VCu₃S₂Te₂ [Cmm2], neutral antisite vanadium on the Te sublattice, simulation box of 32 atoms | AM05 (remark: doubtful) | calculated largest gap near EF: 0.205 eV
Pt₈Sb [I4/mmm], (100) facet, film thickness 8.4 Å | SCAN+rVV10 (remark: doubtful: it includes the strain energy of another functional's geometry) | E_surf: 2.08 J/m^2